Relaxed structures from a DFT study of Be on Si's site next to Ga on Si's site in SiC (P63mc)

They can include metastable forms and reference structures, such as a clean host or a free molecule. Learned potentials proposed many of the starting structures, and made any amorphous part.

A periodic cell (BeC200GaSi198, charge -2, net moment 1 μB), relaxed in HSEsol:
400
Lattice="15.3109 0 0 -7.6554 13.2596 0 0 0 20.0429" pbc="T T T"
Si 0.001 -0.001 0.002
Si 3.066 0.005 0.004
Si 6.118 0.007 0.004
Si 9.183 0 0.003
Si -1.531 2.652 0.003
Si 1.534 2.65 0.003
Si 4.589 2.663 0.032
Si 7.645 2.659 0.008
Si 10.713 2.654 0.003
Si -3.063 5.305 0.003
Si 0.006 5.303 0.005
Si 6.115 5.303 0.048
Si 9.179 5.308 0.006
Si -4.593 7.957 0.002
Si -1.529 7.957 0.002
Si 1.527 7.954 0.005
Si 4.608 7.954 0.011
Si 7.657 7.953 0.005
Si -6.122 10.608 0.001
Si -3.061 10.61 0.001
Si -0.001 10.607 0.002
Si 3.063 10.6 0.006
Si 6.128 10.603 0.002
Si 4.592 13.257 0.003
C 2.979 5.223 1.802
C 1.456 7.988 1.846
C 4.692 8.006 1.845
C 3.057 0 1.881
C 6.12 0.012 1.881
C 9.185 0.003 1.881
C 12.245 -0.001 1.881
C 1.512 2.623 1.878
C 13.773 2.648 1.882
C 4.57 2.659 1.872
C 7.649 2.659 1.881
C 10.713 2.651 1.881
C -0.009 5.299 1.882
C 6.131 5.32 1.884
C 9.192 5.304 1.882
C 12.246 5.302 1.881
C -4.589 7.957 1.88
C -1.544 7.954 1.88
C 7.679 7.965 1.881
C -6.121 10.612 1.879
C -3.062 10.611 1.879
C -0.006 10.62 1.88
C 3.065 10.604 1.882
C 6.135 10.624 1.879
C 7.651 13.256 1.88
Si -0.004 1.759 2.506
Si 3.078 1.791 2.5
Si 6.089 1.808 2.499
Si 9.173 1.775 2.505
Si 12.242 1.767 2.506
Si -1.533 4.418 2.507
Si 1.532 4.385 2.506
Si 7.62 4.442 2.499
Si 10.711 4.421 2.505
Ga 3.113 7.045 2.529
Si -3.064 7.072 2.505
Si 0.002 7.074 2.501
Si 6.135 7.056 2.494
Si 9.189 7.073 2.502
Si -4.592 9.726 2.503
Si -1.531 9.724 2.503
Si 1.527 9.712 2.501
Si 4.612 9.714 2.498
Si 7.659 9.723 2.502
Si -6.122 12.379 2.504
Si -3.065 12.385 2.502
Si -0.008 12.386 2.505
Si 3.058 12.369 2.505
Si 6.126 12.376 2.505
Be 4.715 4.387 2.573
C -0.004 1.766 4.394
C 3.06 1.769 4.392
C 6.118 1.773 4.39
C 9.183 1.769 4.392
C 12.245 1.767 4.393
C -1.533 4.419 4.394
C 1.53 4.415 4.394
C 4.594 4.425 4.405
C 7.654 4.424 4.392
C 10.716 4.421 4.393
C -3.062 7.072 4.393
C 0.002 7.071 4.393
C 6.127 7.077 4.393
C 9.189 7.074 4.392
C -4.592 9.725 4.391
C -1.531 9.724 4.391
C 1.53 9.719 4.393
C 4.595 9.722 4.392
C 7.657 9.726 4.392
C -6.125 12.377 4.392
C -3.063 12.377 4.391
C -0.003 12.377 4.392
C 3.06 12.375 4.393
C 6.123 12.376 4.393
C 3.066 7.069 4.508
Si -0.001 0 5.008
Si 3.063 0.01 5.004
Si 6.121 0.012 5.003
Si 9.183 0.002 5.006
Si -1.532 2.651 5.008
Si 1.536 2.655 5.005
Si 4.588 2.691 4.99
Si 7.645 2.661 5
Si 10.713 2.653 5.007
Si -3.063 5.303 5.007
Si 0.009 5.302 5.004
Si 3.09 5.293 5.006
Si 6.094 5.297 4.988
Si 9.177 5.303 5.004
Si 1.544 7.945 5.022
Si 4.592 7.946 5.022
Si -1.525 7.954 5.006
Si 7.648 7.952 5.005
Si 10.716 7.955 5.007
Si -6.126 10.609 5.007
Si -3.061 10.611 5.006
Si 0.003 10.606 5.005
Si 3.063 10.6 5.003
Si 6.122 10.603 5.006
Si 4.591 13.258 5.007
C 0 -0.001 6.891
C 3.062 0 6.89
C 6.123 0.001 6.889
C 9.185 0 6.89
C 12.248 0 6.891
C 1.53 2.65 6.893
C 4.591 2.647 6.893
C -1.532 2.652 6.891
C 7.653 2.653 6.889
C 10.716 2.652 6.89
C -3.063 5.305 6.891
C -0.001 5.304 6.891
C 3.057 5.294 6.91
C 6.129 5.309 6.894
C 9.187 5.306 6.89
C -4.592 7.957 6.891
C -1.532 7.957 6.891
C 1.521 7.961 6.91
C 4.604 7.962 6.911
C 7.659 7.958 6.893
C -6.123 10.608 6.891
C -3.062 10.608 6.89
C -0.002 10.608 6.891
C 3.062 10.607 6.89
C 6.126 10.608 6.892
Si 1.532 0.885 7.513
Si 4.593 0.889 7.512
Si 7.653 0.887 7.511
Si 10.716 0.884 7.513
Si 13.779 0.884 7.513
Si 0.002 3.537 7.513
Si 3.065 3.535 7.518
Si 6.118 3.541 7.508
Si 9.182 3.538 7.511
Si 12.248 3.536 7.513
Si -1.529 6.188 7.513
Si 1.535 6.186 7.517
Si 4.592 6.184 7.513
Si 7.651 6.188 7.513
Si 10.716 6.188 7.513
Si -3.062 8.84 7.513
Si -0.001 8.841 7.521
Si 3.063 8.836 7.517
Si 6.127 8.839 7.521
Si 9.186 8.839 7.513
Si -4.593 11.494 7.512
Si -1.531 11.495 7.512
Si 1.531 11.491 7.512
Si 4.593 11.489 7.513
Si 7.655 11.491 7.514
C 1.531 0.883 9.403
C 4.593 0.882 9.403
C 7.655 0.884 9.401
C 10.717 0.884 9.401
C 13.779 0.884 9.402
C -0.001 3.536 9.403
C 3.061 3.532 9.409
C 6.124 3.536 9.402
C 9.186 3.537 9.401
C 12.248 3.536 9.401
C -1.532 6.188 9.402
C 1.528 6.188 9.408
C 4.593 6.188 9.407
C 7.657 6.19 9.405
C 10.718 6.188 9.402
C -3.063 8.84 9.402
C -0.004 8.842 9.408
C 3.062 8.841 9.407
C 6.128 8.842 9.41
C 9.188 8.841 9.403
C -4.593 11.492 9.401
C -1.531 11.492 9.401
C 1.531 11.492 9.402
C 4.593 11.492 9.402
C 7.656 11.492 9.402
Si 0 0 10.018
Si 3.063 0 10.018
Si 6.123 0.001 10.018
Si 9.185 0 10.018
Si 12.248 0 10.018
Si -1.531 2.652 10.018
Si 1.531 2.651 10.02
Si 4.593 2.651 10.019
Si 7.653 2.653 10.017
Si 10.716 2.653 10.018
Si -3.062 5.305 10.018
Si 0 5.304 10.02
Si 3.062 5.303 10.018
Si 6.124 5.304 10.018
Si 9.185 5.305 10.018
Si -4.593 7.956 10.019
Si -1.532 7.956 10.021
Si 1.53 7.956 10.02
Si 4.594 7.955 10.019
Si 7.657 7.956 10.021
Si -6.124 10.608 10.019
Si -3.062 10.608 10.018
Si -0.001 10.609 10.02
Si 3.062 10.607 10.02
Si 6.125 10.608 10.021
C -0.001 0 11.899
C 3.062 0 11.9
C 6.125 0 11.899
C 9.186 0.001 11.9
C 12.248 0 11.9
C -1.532 2.652 11.899
C 1.529 2.651 11.901
C 4.594 2.651 11.901
C 7.656 2.652 11.899
C 10.717 2.652 11.9
C -3.063 5.303 11.9
C -0.001 5.303 11.901
C 3.062 5.304 11.901
C 6.125 5.304 11.9
C 9.187 5.303 11.9
C -4.593 7.956 11.9
C -1.532 7.955 11.901
C 1.53 7.956 11.902
C 4.594 7.956 11.901
C 7.657 7.956 11.902
C -6.124 10.608 11.9
C -3.062 10.608 11.9
C 0 10.609 11.901
C 3.062 10.609 11.901
C 6.124 10.609 11.902
Si -0.001 1.768 12.526
Si 3.062 1.768 12.526
Si 6.125 1.768 12.526
Si 9.186 1.768 12.527
Si 12.248 1.768 12.527
Si -1.532 4.42 12.527
Si 1.531 4.42 12.527
Si 4.594 4.42 12.526
Si 7.655 4.42 12.527
Si 10.717 4.42 12.527
Si -3.063 7.071 12.527
Si 0 7.072 12.527
Si 3.062 7.071 12.527
Si 6.124 7.071 12.527
Si 9.187 7.071 12.527
Si -4.593 9.724 12.527
Si -1.531 9.724 12.527
Si 1.531 9.724 12.527
Si 4.593 9.723 12.528
Si 7.655 9.724 12.527
Si -6.125 12.376 12.526
Si -3.062 12.376 12.526
Si 0 12.377 12.527
Si 3.061 12.376 12.528
Si 6.124 12.376 12.527
C -0.002 1.767 14.41
C 3.062 1.768 14.41
C 6.126 1.767 14.41
C 9.186 1.768 14.412
C 12.248 1.768 14.412
C -1.532 4.419 14.411
C 1.531 4.42 14.41
C 4.594 4.42 14.41
C 7.656 4.42 14.411
C 10.718 4.419 14.412
C -3.063 7.071 14.411
C 0 7.071 14.411
C 3.062 7.072 14.411
C 6.125 7.072 14.411
C 9.188 7.071 14.411
C -4.593 9.724 14.411
C -1.531 9.724 14.411
C 1.531 9.724 14.411
C 4.593 9.724 14.412
C 7.656 9.724 14.411
C -6.125 12.376 14.411
C -3.062 12.376 14.411
C 0 12.377 14.411
C 3.062 12.376 14.413
C 6.123 12.377 14.411
Si -0.001 0 15.033
Si 3.062 0.001 15.032
Si 6.125 0.001 15.033
Si 9.186 0 15.034
Si 12.248 0 15.034
Si -1.532 2.651 15.033
Si 1.53 2.651 15.03
Si 4.595 2.652 15.031
Si 7.654 2.653 15.035
Si 10.717 2.652 15.034
Si -3.063 5.303 15.034
Si 0 5.303 15.032
Si 3.063 5.304 15.033
Si 6.124 5.304 15.035
Si 9.186 5.303 15.034
Si -4.593 7.955 15.033
Si -1.531 7.955 15.032
Si 1.532 7.956 15.033
Si 4.594 7.955 15.035
Si 7.656 7.955 15.032
Si -6.125 10.608 15.033
Si -3.062 10.608 15.033
Si 0 10.609 15.032
Si 3.062 10.607 15.035
Si 6.124 10.608 15.032
C -0.001 0 16.909
C 3.062 0 16.908
C 6.125 0.001 16.909
C 9.186 0 16.912
C 12.248 0 16.912
C 1.527 2.649 16.903
C 4.596 2.65 16.902
C 7.654 2.653 16.911
C 10.716 2.652 16.912
C 13.778 2.651 16.911
C -3.063 5.304 16.911
C -0.001 5.302 16.907
C 3.063 5.302 16.907
C 6.125 5.304 16.908
C 9.187 5.304 16.91
C -4.593 7.956 16.91
C -1.533 7.955 16.907
C 1.531 7.957 16.907
C 4.595 7.956 16.909
C 7.658 7.955 16.905
C -6.124 10.608 16.909
C -3.062 10.608 16.91
C 0 10.61 16.907
C 3.062 10.607 16.911
C 6.125 10.61 16.906
Si 1.531 0.884 17.539
Si 4.593 0.886 17.542
Si 7.654 0.886 17.543
Si 10.716 0.884 17.542
Si 13.779 0.883 17.541
Si 0.001 3.535 17.54
Si 3.063 3.528 17.532
Si 6.121 3.539 17.549
Si 9.184 3.537 17.543
Si 12.248 3.536 17.542
Si -1.53 6.187 17.541
Si 1.532 6.187 17.538
Si 4.596 6.186 17.548
Si 7.653 6.188 17.546
Si 10.716 6.188 17.542
Si -3.062 8.84 17.54
Si -0.002 8.841 17.536
Si 3.064 8.837 17.545
Si 6.129 8.84 17.537
Si 9.186 8.839 17.54
Si -4.593 11.493 17.54
Si -1.531 11.494 17.541
Si 1.531 11.491 17.542
Si 4.593 11.49 17.542
Si 7.655 11.491 17.539
C 1.529 0.881 19.42
C 4.592 0.886 19.417
C 7.654 0.886 19.424
C 10.716 0.884 19.425
C 13.778 0.883 19.424
C -0.002 3.534 19.422
C 3.059 3.517 19.396
C 6.12 3.539 19.424
C 9.184 3.537 19.424
C 12.247 3.535 19.424
C -1.531 6.187 19.423
C 1.527 6.187 19.412
C 4.594 6.186 19.42
C 7.654 6.189 19.419
C 10.718 6.188 19.424
C -3.062 8.841 19.422
C -0.006 8.844 19.409
C 3.064 8.837 19.424
C 6.136 8.844 19.407
C 9.19 8.841 19.421
C -4.593 11.493 19.422
C -1.531 11.495 19.422
C 1.532 11.491 19.424
C 4.594 11.49 19.424
C 7.657 11.492 19.421
Si 3.068 5.278 20.03
